compound & symmetry & case & functional & remark & enthalpy of formation [eV per atom] \\
\hline
SiCoGe & Pnma & - & PET-OMat-S (machine-learned potential) & - & -0.11 \\
AuCaMgSi₂ & No. 119 & - & r2SCAN meta-GGA & - & -0.52 \\
Au₅BiS₄ & No. 2 & - & vdW-DF-C09 & doubtful: it includes the strain energy of another functional's geometry & -0.01 \\
Sn2WMoS8 & P3m1 & - & rev-vdW-DF2 & - & -0.51 \\
Ti2BiSb3 & Fmm2 & - & r2SCAN+rVV10 & doubtful: it includes the strain energy of another functional's geometry & -0.38 \\
ordered Mg₀.₅Zn₀.₅LaSn & No. 71 & - & DFT (PBEsol) & - & -0.59 \\
AgPd₂Zn & No. 225 & started as I4/mmm & RPA@r2SCAN & - & -0.34 \\
Zn8Ge & I4/mmm & - & DFT (PBEsol) & - & 0.07 \\